First-principles data

At the HSE06 level, AuGaO₂ (R3̄m) (external pressure of 15 GPa) shows a change in volume of -7.149 %. At the HSE06 level, Cd₄SSe₂Te (P4̄m2) (external pressure of 4 GPa) shows a change in volume of -6.717 %. According to PBEsol, RbYIn₂F₆ (R3) (external pressure of 3 GPa) has a change in volume of -14.40 %. At the r2SCAN level, InGaAl2Sb4 (P-4m2) (at 1 GPa) shows a change in volume of -1.815 %.